Task: estimate the PET-OMat-S (machine-learned potential) result for ordered HgSi0.25Ge0.75Te in P3m1, trigonal (remark: without LO-TO splitting).
Answer: maximum zone-center phonon frequency (no LO-TO splitting) 230 cm-1